According to r2SCAN+rVV10, Ge-Se-S glass (46 at.% Se and 6 at.% S, balance Ge) (remark: a learned potential made the glass) has a density of 4.599 g/cm³, a Young's modulus of 29.3 GPa, a mean coordination of 2.96, a mean bond length of 2.470 Å and a formation energy of -0.139 eV/atom.
At the r2SCAN+rVV10 level, (Zr0.6Si0.3Ti0.1)O2 glass (remark: a learned potential made the glass) shows a density of 4.357 g/cm³, a Young's modulus of 113 GPa, a mean coordination of the cations of 5.56, a mean bond length of 2.002 Å and a formation energy of -3.39 eV/atom.
According to r2SCAN+rVV10, Se-Sn-S glass (14 at.% Sn and 12 at.% S, balance Se) (remark: a learned potential made the glass) has a density of 4.254 g/cm³, a Young's modulus of 13.5 GPa, a mean coordination of 2.28, a mean bond length of 2.435 Å and a formation energy of -0.0598 eV/atom.
According to r2SCAN+rVV10, amorphous Ti65Ta35 oxide (remark: a learned potential made the glass) has a density of 5.526 g/cm³, a Young's modulus of 103 GPa, a mean coordination of the cations of 5.68, a mean bond length of 1.951 Å and a formation energy of -3.19 eV/atom.
According to r2SCAN+rVV10, gallium zinc oxide glass (Ga0.73Zn0.27O1.365) (remark: a learned potential made the glass) has a density of 5.204 g/cm³, a Young's modulus of 98.9 GPa, a mean coordination of the cations of 4.44, a mean bond length of 1.911 Å and a formation energy of -1.90 eV/atom.
According to r2SCAN+rVV10, hafnium barium oxide glass (Hf0.72Ba0.28O1.72) (remark: a learned potential made the glass) has a density of 7.983 g/cm³, a Young's modulus of 101 GPa, a mean coordination of the cations of 6.52, a mean bond length of 2.330 Å and a formation energy of -3.63 eV/atom.
According to r2SCAN+rVV10, lanthanum hafnium tantalum oxide glass (La0.61Hf0.34Ta0.05O1.72) (remark: a learned potential made the glass) has a density of 7.519 g/cm³, a Young's modulus of 108 GPa, a mean coordination of the cations of 6.72, a mean bond length of 2.354 Å and a formation energy of -3.74 eV/atom.
According to r2SCAN+rVV10, HZO glass (Hf:Zr = 94:6) (remark: a learned potential made the glass) has a density of 9.304 g/cm³, a Young's modulus of 148 GPa, a mean coordination of the cations of 6.53, a mean bond length of 2.108 Å and a formation energy of -3.72 eV/atom.
According to r2SCAN+rVV10, a-Al0.75Sr0.15La0.1O0.77N0.43 (remark: a learned potential made the glass) has a density of 3.788 g/cm³, a Young's modulus of 135 GPa, a mean coordination of the cations of 4.75, a mean bond length of 2.099 Å and a formation energy of -2.55 eV/atom.
According to r2SCAN+rVV10, tin indium tungsten oxide glass (Sn0.71In0.21W0.08O1.975) (remark: a learned potential made the glass) has a density of 6.681 g/cm³, a Young's modulus of 117 GPa, a mean coordination of the cations of 5.83, a mean bond length of 2.073 Å and a formation energy of -1.80 eV/atom.
According to r2SCAN+rVV10, tin aluminum oxide glass (Sn0.69Al0.31O1.845) (remark: a learned potential made the glass) has a density of 5.857 g/cm³, a Young's modulus of 149 GPa, a mean coordination of the cations of 5.58, a mean bond length of 2.005 Å and a formation energy of -2.13 eV/atom.
At the r2SCAN+rVV10 level, amorphous Sb28In12Te60 (remark: a learned potential made the glass) shows a density of 5.839 g/cm³, a Young's modulus of 21.8 GPa, a mean coordination of 2.89, a mean bond length of 2.894 Å and a formation energy of -0.0933 eV/atom.